{"compound": "Hg2MgCdS3Se", "space_group": "Pm, No. 6", "method": "r²SCAN", "harmonic mean of the directional hole effective masses [m0]": 0.247, "alloy formation enthalpy from the Amm2 parent compounds CdHg3S3Se and CdMg3S3Se [meV per atom]": 7.240}
{"compound": "SbH4I", "space_group": "P4/nmm, No. 129", "method": "rev-vdW-DF2", "harmonic mean of the directional hole effective masses [m0]": 0.742, "Hill shear modulus [GPa]": 8.31, "Hill Young's modulus EH [GPa]": 21.29, "elastic stiffness constant C11 [GPa]": 28.28, "elastic stiffness constant C12 [GPa]": 3.62, "elastic stiffness constant C13 [GPa]": 14.86}
{"compound": "MgTl2SiTe4", "space_group": "I-42m", "method": "r²SCAN", "harmonic mean of the directional hole effective masses [m0]": 0.541}
{"compound": "V2CaSr2O8", "space_group": "Cm, No. 8", "method": "mBJ", "remark": "doubtful", "harmonic mean of the directional hole effective masses [m0]": 2.946}